Calculated properties

* Pd2AuAgZn2 (space group P-6m2, hexagonal): PBEsol (remark: doubtful: it includes the strain energy of another functional's geometry) formation energy -0.25 eV per atom
* In4PN3 (space group P-43m, cubic): r2SCAN formation energy -0.03 eV per atom
* ordered Hf0.5Zr0.5O2 (space group Cmmm, orthorhombic): LDA formation energy -3.81 eV per atom
* HfTaC2 (space group R-3m, rhombohedral): PBE formation energy -0.86 eV per atom
* MgHfInC (space group P-6m2, hexagonal): SevenNet-l3i5 (machine-learned potential) formation energy -0.31 eV per atom
* Sn3Si (space group P-4m2): PBEsol formation energy 0.10 eV per atom
* NbI4 (space group P4/mcc, tetragonal): PBE formation energy -0.54 eV per atom [measured: NbI4 (Cmc21): formation enthalpy -260 kJ/mol]
* MgGe2PbO5 (space group P3m1): rVV10 formation energy -1.27 eV per atom
* SnHf3O8 (space group C2/m, monoclinic): SevenNet-l3i5 (machine-learned potential) formation energy -3.05 eV per atom
* HfNbC2 (space group Fd-3m, cubic): PBE formation energy -0.82 eV per atom
* WMoIrO9 (space group P4mm, tetragonal): PBE (remark: doubtful: it includes the strain energy of another functional's geometry) formation energy -1.49 eV per atom
* Ba2SrZr3O9 (space group Pmm2, orthorhombic): r2SCAN (remark: doubtful: it includes the strain energy of another functional's geometry) formation energy -3.59 eV per atom